Calculated properties

r2SCAN+rVV10 with HSE06 band edges run on 2H-WSe2 [P63/mmc], Sb on W's site, with the pure elements as reservoirs (remark: not checked against measurements) finished: formation energy with the Fermi level at midgap = 4.43 eV, defect charge state q (EF at midgap) = -1 e
r2SCAN+rVV10//rev-vdW-DF2 run on reaction Ta(cyclo[CCHCHCHCH])* → Ta* + cyclo[CCHCHCHCH]* on N-terminated ε-TaN(10-11) (remark: this method puts whole depositions too far uphill) finished: energy change of the surface reaction, each species adsorbed on its own = 1.06 eV
r2SCAN+rVV10//rev-vdW-DF2 run on atomic F adsorbed on Ni/Si-terminated NiSi(010) (axes b < a < c) (remark: the same calculation in rev-vdW-DF2 missed its lab check on binding energies) finished: harmonic Gibbs free energy of adsorption at 10 Pa and 200 °C = -4.44 eV, harmonic Gibbs free energy of adsorption at 10 Pa and 300 °C = -4.23 eV, harmonic Gibbs free energy of adsorption at 10 Pa and 400 °C = -4.02 eV
DD-PBE0 run on V_O in low-density a-InGaZnO₄ (5.24 g/cm³), independent structural model 3 with 168 atoms (remark: a learned potential made the glass; not checked against measurements; corrected for the glass's own relaxation) finished: CTL (+2/0) depth from the CBM, most stable site at each charge = 0.34 eV
transition-state theory on rev-vdW-DF2//r2SCAN+rVV10 run on pristine TiN(100), isopropoxodimethylaluminium adsorbed, in-plane cell area 1.16 nm² (remark: not checked against measurements) finished: molecular desorption activation energy from the local Arrhenius slope at 250 °C = 2.36 eV, log10 of the first-order rate constant for molecular desorption in s⁻¹ at 150 °C = -7.7, log10 of the first-order rate constant for molecular desorption in s⁻¹ at 250 °C = -2.3, log10 of the first-order rate constant for molecular desorption in s⁻¹ at 350 °C = 1.3, log10 of the first-order rate constant for molecular desorption in s⁻¹ at 450 °C = 3.9
rev-vdW-DF2//r2SCAN+rVV10 run on α-cristobalite SiO2(101) with 4.9 single silanols per nm², reaction O-Mo(NMe2)3* + H2O → O-Mo(NMe2)2(OH)* + HNMe2 (co-reactant's ligand exchange; following O-H* + Mo(NMe2)4 → O-Mo(NMe2)3* + HNMe2; the grafted Mo is bonded to one O of the surface), 1.63 nm² cell (remark: r2SCAN+rVV10 missed its lab check on barriers; a lower path may exist) finished: ΔE‡ (from the adsorbed state) = 0.31 eV, ΔE‡ measured from the infinitely separated reactants = -0.30 eV
r2SCAN run on B4 ZnO, nearest-neighbor S_O–Znᵢ pair, defect charge of +2 (remark: such values missed their lab check, which had only other elements) finished: defect-induced change in the 2p binding energy of one zinc atom 1.2 Å from the center of the defect (initial-state model, relative to the perfect crystal) = 2.62 eV, initial-state Zn 2p core-level shift (CLS) in binding energy vs. pristine bulk, mean over 2 atoms 2.1 Å from the defect centre = 2.07 eV, defect-induced change in the 2p binding energy of one zinc atom 2.7 Å from the center of the defect (initial-state model, relative to the perfect crystal) = 1.44 eV, initial-state Zn 2p BE shift vs. pristine bulk (one atom at 3.0 Å from the defect center, lower-valued of 2 distinct environments there) = 1.23 eV, Zn 2p BE shift vs. defect-free bulk in the initial-state approximation (single atom 3.0 Å from the defect centre, higher-valued of 2 environments at this distance) = 1.62 eV, defect-induced change in the 2p binding energy of one zinc atom 3.2 Å from the center of the defect (initial-state model, relative to the perfect crystal) = 1.22 eV
rev-vdW-DF2 run on parallel bilayer of SnS2 on GaSe in AbbA AbC stacking, site letters run upward, cations lowercase and anions uppercase, layers constrained to equal in-plane lattice constants (remark: not checked against measurements; sensitive to the choice of valence shells) finished: stacking energy relative to AbbA BcA = 77.03 meV per unit cell, interlayer distance between facing atomic planes = 3.757 Å
r2SCAN run on Os [No. 194], free-standing 4.1 nm thick (0001) film, 19 atomic layers thick, [112̄0] transport direction, T = 300 K (remark: not checked against measurements; a lower magnetic state may have been missed) finished: Sharvin conductance per width GSh/W at a Fermi-level offset of -0.2 eV = 62.6 G₀/nm, Sharvin conductance per width GSh/W at a Fermi-level offset of -0.1 eV = 63.3 G₀/nm, Sharvin conductance per width GSh/W at a Fermi-level offset of +0.1 eV = 65.8 G₀/nm, Sharvin conductance per width GSh/W at a Fermi-level offset of +0.2 eV = 67.6 G₀/nm
optB88-vdW//r2SCAN+rVV10 run on bare Ru(0001) slab, reaction AlEt3 → AlEt2* + Et* (AlEt3 = triethylaluminium), in-plane cell area 1.01 nm² (remark: not checked against measurements; other bonds change too) finished: reaction energy with the products still adsorbed and the surface annealed, referenced to the separated reactants = -2.54 eV
ωB97X-D3(BJ) run on gaseous HfHCl⁻, doublet, anion of: chlorohydridohafnium finished: r(Hf-H) = 1.958 Å, r(Hf-Cl) = 2.433 Å, Cl-Hf-H bond angle = 176 deg
ωB97X-D3(BJ) run on transition structure for RhH(CH₃)Cl(PF₃) formation from RhCl(PF₃) and CH₄ by gas-phase oxidative addition, singlet PES finished: absolute value of the imaginary frequency = 852 cm^-1, Hirshfeld charge of the first reactant fragment = -0.07 e
ωB97M-V//ωB97X-D3(BJ) run on gaseous MoEtCl4⁻, triplet, anion of: tetrachloro(ethyl)molybdenum (remark: the singlet is spin-contaminated, so the true gap is probably about twice this) finished: singlet–triplet splitting ΔEST (singlet minus triplet, no ZPE) = 0.36 eV
transition-state theory on HSE06-D3(BJ)//r2SCAN+rVV10 run on NH₂/NH-terminated amorphous Si₃N₄ (4.3 NH₂/nm², 4.3 NH/nm²), reaction hexyne → C6H10* (in which the surface's Si-N bond parts; hexyne = 3-hexyne), 1.16 nm² slab cell, gas phase at 10 Pa (remark: r2SCAN+rVV10 missed its lab check on sticking probabilities; its edge-sharing tetrahedra may be unusually reactive; one patch of a glass that a learned potential made; the adsorbed and transition states count from slightly different forms of the surface; the reference surface relaxed to a lower form; the slab has a lower form; the surface rearranged as it relaxed; with estimated vibrations) finished: log10 of the rate constant from the adsorbed state in s⁻¹ at 250 °C = -8.4
HSE06 run on zincblende Si₀.₅Ge₀.₅, Ag_Si defect, ordered alloy, ground-state structure in each charge state (remark: the spin is unsure; a charge isn't stable at this strain; not checked against measurements) finished: E_f(ε) − E_f(0) for charge state q = +1 with EF at the VBM, biaxial strain ε = -2% in the (001) plane, most favorable orientation = 98 meV, E_f(ε) − E_f(0) for charge state q = +1 with EF at the VBM, biaxial strain ε = +2% in the (001) plane, most favorable orientation = -73 meV
ωB97X-D3(BJ) run on saddle point for the gas-phase GeH₄ + HCl → GeH₃Cl + H₂ protonolysis reaction, singlet PES finished: forming H-H bond distance = 0.89 Å, forming-bond H-H bond order (Mayer) = 0.52
rev-vdW-DF2 run on cyclo[C(CCH2)CHCHCHCH] adsorbed on Ru/Si-terminated CsCl-type RuSi(110) (remark: this method missed its lab check) finished: adsorption energy (negative values indicate binding) = -2.60 eV, E_f (vs. CH₄(g), H₂(g)) = 7.58 eV
ωB97M-V//ωB97X-D3(BJ) run on polar dissociation of an isolated B(OH)₃ molecule to B(OH)₂⁺ and OH⁻ by electron impact (remark: not checked against measurements) finished: 0 K thermochemical threshold energy = 11.26 eV
PBE0-D3(BJ)//ωB97X-D3(BJ) run on the gas-phase dissociation GaCl2(Me-amd) → GaCl2 + Me-amd, Me-amd: N,N'-dimethylacetamidinato (remark: not checked against measurements) finished: BDE at 0 K = 4.00 eV
r2SCAN run on Ga₂O₃ in the amorphous phase, 15 O atoms (those within 4 Å of the defect) at an O vacancy (charge 0; the missing O was bonded to 3 Ga; nearest metals Ga at 1.7 Å, Ga at 1.9 Å, Ga at 3.1 Å, Ga at 3.2 Å and Ga at 3.7 Å) (remark: not checked against measurements; a learned potential made the glass; includes a lasting rearrangement of the glass) finished: average initial-state O 1s core-level binding energy shift relative to the same atoms in the defect-free structure = -0.08 eV
PBEsol on rescaled r2SCAN geometries run on NiAl [No. 221], N-O pair (N off-centre on a vacant Ni site and O off-centre on a vacant Ni site), CsCl prototype, 108-site cell, d(N–O) = 4.30 Å vs 4.96 Å between their ideal sites, no host neighbors in common, coordination 4 Al + 1 Ni for N and 3 Al + 1 Ni for O (remark: not checked against measurements; may include binding to the vacancies beside the guests; the interaction reaches far, so further shells and periodic images may matter) finished: Eb (positive if bound) = 0.113 eV
optB88-vdW//rev-vdW-DF2 run on loss of one O atom from adsorbed MoOBr₃ to the Mo(110) surface, leaving MoBr₃* and O*, at an oxygen precoverage of 8.0 atoms per nm², slab cell with a surface area of 1.12 nm² (remark: the same calculation in rev-vdW-DF2 missed its lab check on clean surfaces' barriers; the layer rearranges into a higher form than its reference, and a lower one may exist; the barrier may be far too high, as the top wasn't joined to the reactant; no saddle, as the path falls straight to the products) finished: energy of the highest point on the proposed path relative to the adsorbed reactant = 0.56 eV
transition-state theory with Eckart tunneling on PBE0-D3(BJ)//ωB97X-D3(BJ) run on gas-phase reaction Si(CH3)3(N(CH3)2) + SiH(NH2)3 → SiH(CH3)3 + Si(NH2)3(N(CH3)2), second reactant: a molecular model of a hydride on nitride; surface modeled: silicon nitride (remark: not checked against measurements) finished: log10 of the high-pressure-limit rate constant (cm³ molecule⁻¹ s⁻¹) at 100 °C = -30.7, log10 of the high-pressure-limit rate constant (cm³ molecule⁻¹ s⁻¹) at 200 °C = -27.8, log10 of the high-pressure-limit rate constant (cm³ molecule⁻¹ s⁻¹) at 300 °C = -25.9, log10 of the high-pressure-limit rate constant (cm³ molecule⁻¹ s⁻¹) at 400 °C = -24.6
PBEsol run on Sc-doped layered hexagonal AlN (41.7% of cation sites, layers held flat), film constrained in plane to the (0001) net of the wurtzite phase, equibiaxial strain +3%, alloy modeled by one Al₂₈Sc₂₀N₄₈ SQS (remark: not checked against measurements) finished: energy referenced to the wurtzite film = 3.7 meV per formula unit
transition-state theory on HSE06-D3(BJ)//r2SCAN+rVV10 run on Cu₂O(100) with bridging OH at an areal density of 5.6/nm², standing in for copper's native oxide, reaction aniline → NHPh* + H* (by N-H scission), 1.43 nm² slab cell, gas phase at 10 Pa (remark: r2SCAN+rVV10 missed its lab check on sticking probabilities; with estimated vibrations) finished: log10 of the rate constant from the adsorbed state in s⁻¹ at 250 °C = 4.8
r2SCAN run on amorphous In-Ga-O with In:Ga = 1:1, O atom (bonded to 2 In and 2 Ga at 1.82 to 2.45 Å), quenched sample no. 1, free of defects (remark: such values missed their lab check; a learned potential made the glass) finished: ¹⁷O QCC (C_Q) = -2.84 MHz, EFG asymmetry parameter η = 0.61
ωB97M-V/C-PCM//B3LYP-D4 run on aqueous HF + H₃O⁺ etch step on SiN_x (cage cluster Si₄(NH)₆, Si-N bond broken at corner SiF-NH, other corners H-passivated), explicit solvation by 3 extra waters, 1 molar etchant in preassociated form, associative channel, distinct from the lowest channel identified (remark: this method missed its lab check; ωB97M-V's Si-N barriers are far below those from measured etch rates) finished: overall free-energy barrier ΔG‡ (25 °C, largest climb from the reactants or any earlier minimum) = 25.1 kJ mol⁻¹
ωB97M-V/SMD//B3LYP-D4 with 12 explicit outer waters run on aqueous-phase deprotonation [Ce(C₂HO₄)(H₂O)₇]²⁺ → [Ce(C₂O₄)(H₂O)₆]⁺ + H⁺ + H₂O, ligand, in any protonation state: oxalate (remark: this method missed its lab check; the method's mean absolute error on like measurements is 1.6 log units) finished: pK_a at 25 °C = 2.1, standard Gibbs free energy of reaction at 25 °C = 12.2 kJ mol⁻¹
ωB97M-V//ωB97X-D3(BJ) run on gas-phase dissociative ionization e⁻ + GeF4(NCMe) → GeF4⁺ + MeCN + 2 e⁻, NCMe: acetonitrile (remark: not checked against measurements) finished: 0 K thermochemical threshold energy = 15.02 eV
r2SCAN on r2SCAN+rVV10 geometries run on bare RuAl(110), intact adsorbed H2O2, coverage 1.00 per nm² (remark: at best metastable, as a reacted form is lower) finished: work function of the adsorbate-covered surface = 4.77 eV
PBE0-D3(BJ)/SMD//B3LYP-D4 run on the aqueous cleavage of the Ti-O bond of TiF3-OTi(OH)3 (a cluster model of TiO2) by HF2⁻, 3 further explicit waters, etchant at 1 mol/L, a path on which the metal first binds the new group (remark: this method missed its lab check; includes the metal's uptake of water; the metal may hold too few waters; forms with a further bridge, which can be much lower, were left out) finished: Gibbs free energy of association of the separated reactants into the reactant complex at 25 °C = -29.6 kJ mol⁻¹, G(TS1) − G(separated reactants) for Ti–F bond formation with H transfer at 25 °C = -4.3 kJ mol⁻¹, relative Gibbs energy of intermediate 1 (bond intact, new group other than H2O on the metal center, 25 °C, separated reactants = 0) = -47.1 kJ mol⁻¹, ΔG‡ of TS2 (Ti–F bond making with H transfer, 25 °C) measured from the separated reactants = -24.5 kJ mol⁻¹, G_rel of intermediate 2 after coordination of a new non-water ligand to the metal and before bond cleavage (25 °C, reference: separated reactants) = -59.6 kJ mol⁻¹, G_rel of the 3rd TS (H transfer, T = 25 °C, zero at separated reactants) = -51.4 kJ mol⁻¹
PBE0-D3(BJ)//ωB97X-D3(BJ) run on gas-phase electron-impact dissociative ionization SiH(SH) + e⁻ → SH⁺ + SiH + 2e⁻ (remark: not checked against measurements) finished: 0 K thermochemical threshold energy = 14.17 eV